First-principles data

According to r2SCAN meta-GGA, N on O's site next to Nb on Zr's site in monoclinic ZrO2 (space group P21/c) has a lowest obtained energy ΔE_min at 4.63 Å defect spacing and charge 0, measured from the closest-pair configuration of 0.43 eV and a lowest obtained energy ΔE_min at 4.94 Å defect spacing and charge 0, measured from the closest-pair configuration of 0.45 eV.

At the r2SCAN meta-GGA level, the (P_N–Sc_Ga) defect complex in wurtzite GaN shows a lowest obtained energy ΔE_min at 3.23 Å defect spacing and charge 0, measured from the closest-pair configuration of -0.65 eV, a lowest obtained energy ΔE_min at 3.73 Å defect spacing and charge 0, measured from the closest-pair configuration of -0.38 eV, a lowest obtained energy ΔE_min at 3.74 Å defect spacing and charge 0, measured from the closest-pair configuration of -0.33 eV and a lowest obtained energy ΔE_min at 4.54 Å defect spacing and charge 0, measured from the closest-pair configuration of -0.23 eV.

According to r2SCAN meta-GGA, the (F_O–Ti_Hf) defect complex in HfO2 (space group Pca2_1) has a lowest obtained energy ΔE_min at 3.26 Å defect spacing and charge +1, measured from the closest-pair configuration of 0.19 eV, a lowest obtained energy ΔE_min at 3.52 Å defect spacing and charge +1, measured from the closest-pair configuration of 0.12 eV, a lowest obtained energy ΔE_min at 4.02 Å defect spacing and charge +1, measured from the closest-pair configuration of 0.17 eV, a lowest obtained energy ΔE_min at 4.34 Å defect spacing and charge +1, measured from the closest-pair configuration of 0.18 eV, a lowest obtained energy ΔE_min at 4.46 Å defect spacing and charge +1, measured from the closest-pair configuration of 0.19 eV and a lowest obtained energy ΔE_min at 4.75 Å defect spacing and charge +1, measured from the closest-pair configuration of 0.19 eV.